{"formula": "SrMg2PtGe", "sg": "I4mm", "xc": "r2SCAN", "reflectance (450 nm) [%]": 55, "reflectance (550 nm) [%]": 53, "reflectance (633 nm) [%]": 53, "reflectance (650 nm) [%]": 53}
{"formula": "YZrMo4", "sg": "F-43m", "xc": "r2SCAN", "reflectance (450 nm) [%]": 64, "reflectance (550 nm) [%]": 69, "reflectance (633 nm) [%]": 65, "reflectance (650 nm) [%]": 65}
{"formula": "Sc4B3C4", "sg": "Cmmm", "xc": "r2SCAN", "reflectance (450 nm) [%]": 30, "reflectance (550 nm) [%]": 32, "reflectance (633 nm) [%]": 33, "reflectance (650 nm) [%]": 33}
{"formula": "SrPt2SnSb", "sg": "P21/m", "xc": "r2SCAN", "reflectance (450 nm) [%]": 45, "reflectance (550 nm) [%]": 54, "reflectance (633 nm) [%]": 62, "reflectance (650 nm) [%]": 63}
{"formula": "MgNiZn", "sg": "I4mm", "xc": "r2SCAN", "reflectance (450 nm) [%]": 56, "reflectance (550 nm) [%]": 46, "reflectance (633 nm) [%]": 47, "reflectance (650 nm) [%]": 48}
{"formula": "Zr2Pd3In", "sg": "P-3m1", "xc": "r2SCAN", "reflectance (450 nm) [%]": 39, "reflectance (550 nm) [%]": 40, "reflectance (633 nm) [%]": 47, "reflectance (650 nm) [%]": 48}
{"formula": "TiVCAs", "sg": "P-6m2", "xc": "r2SCAN", "reflectance (450 nm) [%]": 41, "reflectance (550 nm) [%]": 51, "reflectance (633 nm) [%]": 54, "reflectance (650 nm) [%]": 56}
{"formula": "CaNi2Zn2", "sg": "I4/mmm", "xc": "r2SCAN", "reflectance (450 nm) [%]": 53, "reflectance (550 nm) [%]": 60, "reflectance (633 nm) [%]": 64, "reflectance (650 nm) [%]": 65}
{"formula": "Sc5Sb4Te", "sg": "Immm", "xc": "r2SCAN+rVV10", "reflectance (450 nm) [%]": 42, "reflectance (550 nm) [%]": 43, "reflectance (633 nm) [%]": 41, "reflectance (650 nm) [%]": 40}
{"formula": "CoPdPt", "sg": "Cmcm", "xc": "r2SCAN", "reflectance (450 nm) [%]": 65, "reflectance (550 nm) [%]": 67, "reflectance (633 nm) [%]": 70, "reflectance (650 nm) [%]": 70}
{"formula": "BaCu", "sg": "P63/mmc", "xc": "r2SCAN+rVV10", "reflectance (450 nm) [%]": 40, "reflectance (550 nm) [%]": 54, "reflectance (633 nm) [%]": 68, "reflectance (650 nm) [%]": 67}
{"formula": "Rh3PtGa4", "sg": "I4/mmm", "xc": "r2SCAN", "reflectance (450 nm) [%]": 46, "reflectance (550 nm) [%]": 46, "reflectance (633 nm) [%]": 44, "reflectance (650 nm) [%]": 44}
{"formula": "Fe2MnSi", "sg": "P4/mmm", "xc": "r2SCAN", "reflectance (450 nm) [%]": 57, "reflectance (550 nm) [%]": 59, "reflectance (633 nm) [%]": 61, "reflectance (650 nm) [%]": 62}
{"formula": "MgZn2Al", "sg": "P4/mmm", "xc": "r2SCAN", "reflectance (450 nm) [%]": 85, "reflectance (550 nm) [%]": 85, "reflectance (633 nm) [%]": 82, "reflectance (650 nm) [%]": 81}
{"formula": "Ta2VPtN", "sg": "P4/mmm", "xc": "r2SCAN", "reflectance (450 nm) [%]": 52, "reflectance (550 nm) [%]": 55, "reflectance (633 nm) [%]": 51, "reflectance (650 nm) [%]": 51}
{"formula": "Ba2Mg6Ga3", "sg": "P-62m", "xc": "r2SCAN", "reflectance (450 nm) [%]": 56, "reflectance (550 nm) [%]": 46, "reflectance (633 nm) [%]": 54, "reflectance (650 nm) [%]": 53}
{"formula": "Y4Pt3Si", "sg": "Pmm2", "xc": "r2SCAN", "reflectance (450 nm) [%]": 47, "reflectance (550 nm) [%]": 48, "reflectance (633 nm) [%]": 50, "reflectance (650 nm) [%]": 50}
{"formula": "Hf4AlGe", "sg": "P4/mcc", "xc": "r2SCAN", "reflectance (450 nm) [%]": 47, "reflectance (550 nm) [%]": 45, "reflectance (633 nm) [%]": 44, "reflectance (650 nm) [%]": 45}
{"formula": "ScSe5", "sg": "Cmcm", "xc": "r2SCAN+rVV10", "reflectance (450 nm) [%]": 46, "reflectance (550 nm) [%]": 50, "reflectance (633 nm) [%]": 51, "reflectance (650 nm) [%]": 51}
{"formula": "BaCu6P4", "sg": "I4/mmm", "xc": "r2SCAN", "reflectance (450 nm) [%]": 16, "reflectance (550 nm) [%]": 23, "reflectance (633 nm) [%]": 76, "reflectance (650 nm) [%]": 80}
{"formula": "Ca2RhAl3", "sg": "R-3m", "xc": "r2SCAN", "reflectance (450 nm) [%]": 49, "reflectance (550 nm) [%]": 57, "reflectance (633 nm) [%]": 59, "reflectance (650 nm) [%]": 59}
{"formula": "La2Ir3ZnGe4", "sg": "P-4m2", "xc": "r2SCAN", "reflectance (450 nm) [%]": 40, "reflectance (550 nm) [%]": 46, "reflectance (633 nm) [%]": 50, "reflectance (650 nm) [%]": 52}
{"formula": "Ca2Rh3PdAs4", "sg": "P-4m2", "xc": "r2SCAN", "reflectance (450 nm) [%]": 38, "reflectance (550 nm) [%]": 46, "reflectance (633 nm) [%]": 52, "reflectance (650 nm) [%]": 56}
{"formula": "Y2TaNbGe2", "sg": "P-4m2", "xc": "r2SCAN", "reflectance (450 nm) [%]": 50, "reflectance (550 nm) [%]": 46, "reflectance (633 nm) [%]": 48, "reflectance (650 nm) [%]": 49}
{"formula": "NiSiAsP2", "sg": "Cm", "xc": "r2SCAN", "reflectance (450 nm) [%]": 44, "reflectance (550 nm) [%]": 46, "reflectance (633 nm) [%]": 43, "reflectance (650 nm) [%]": 42}
{"formula": "SrPd2Ge", "sg": "Pnma", "xc": "r2SCAN", "reflectance (450 nm) [%]": 46, "reflectance (550 nm) [%]": 49, "reflectance (633 nm) [%]": 46, "reflectance (650 nm) [%]": 45}
{"formula": "Sc3TiNi4", "sg": "P4/mmm", "xc": "r2SCAN", "reflectance (450 nm) [%]": 40, "reflectance (550 nm) [%]": 35, "reflectance (633 nm) [%]": 39, "reflectance (650 nm) [%]": 40}
{"formula": "SrY2Ni4Ga2", "sg": "C2/m", "xc": "r2SCAN", "reflectance (450 nm) [%]": 52, "reflectance (550 nm) [%]": 51, "reflectance (633 nm) [%]": 53, "reflectance (650 nm) [%]": 53}
{"formula": "Zr3Ni2Ru", "sg": "P4/mmm", "xc": "r2SCAN", "reflectance (450 nm) [%]": 44, "reflectance (550 nm) [%]": 46, "reflectance (633 nm) [%]": 51, "reflectance (650 nm) [%]": 53}
{"formula": "AcRhSiN", "sg": "P4/nmm", "xc": "r2SCAN", "reflectance (450 nm) [%]": 30, "reflectance (550 nm) [%]": 27, "reflectance (633 nm) [%]": 23, "reflectance (650 nm) [%]": 23}
{"formula": "YbCr2Al20", "sg": "Fd-3m", "xc": "r2SCAN", "reflectance (450 nm) [%]": 65, "reflectance (550 nm) [%]": 70, "reflectance (633 nm) [%]": 70, "reflectance (650 nm) [%]": 70}
{"formula": "Ca2Ag9Zn3", "sg": "C222", "xc": "r2SCAN", "reflectance (450 nm) [%]": 71, "reflectance (550 nm) [%]": 77, "reflectance (633 nm) [%]": 82, "reflectance (650 nm) [%]": 83}